compound  space group  case  method  E_surf [J/m²]  experiment
cubic Y2O3  Ia-3  (111) surface  r2SCAN  1.07  Y2O3 (cubic, Ia-3): mean surface energy = 1.66 J/m² (surface enthalpy)